Simulation summary

RbIrPoO6 (P312)
functional: r2SCAN
remark: doubtful
electron effective mass: 1.19 m_e

ordered Sn0.5Si0.5C3 (I-4)
functional: PBEsol
electron effective mass: 0.82 m_e

Mg2Ge2PAs3 (C2)
functional: mTASK
remark: doubtful
electron effective mass: 0.48 m_e

γ-Ag2WO4 (Fd-3m)
functional: PBEsol
electron effective mass: 0.57 m_e

ilmenite-type CuVO3 (R-3)
functional: r2SCAN
electron effective mass: 1.71 m_e

Tl2Cu2HfS4 (C2/m)
functional: LDA
remark: doubtful
electron effective mass: 0.36 m_e

ordered OsSi0.25Ge0.75 (R3)
functional: HSE06
electron effective mass: 1.63 m_e

GeAsF5 (P1)
functional: LDA
electron effective mass: 1.36 m_e

KRb2Ag3O6 (P2/m)
functional: PBEsol
electron effective mass: 0.71 m_e

Ti2GeO6 (C222)
functional: PBEsol
remark: doubtful
electron effective mass: 1.58 m_e

Sc4TaNb3O16 (C2)
functional: r2SCAN
electron effective mass: 2.61 m_e

CdI2-type silicon disulfide (P-3m1), sheet, 3-layer
functional: HSE06+D3
electron effective mass: 0.26 m_e

CuSn2GaO4 (C2/m)
functional: r2SCAN
electron effective mass: 0.84 m_e

ordered HfS1.5Se0.5 (Pm), sheet, 2-layer
functional: r²SCAN+D3(BJ)
electron effective mass: 0.44 m_e

PbGe2F6 (C2/m)
functional: r²SCAN+rVV10
electron effective mass: 0.76 m_e

Cu2HgSiSeSTe2 (Cm)
functional: r2SCAN
electron effective mass: 0.16 m_e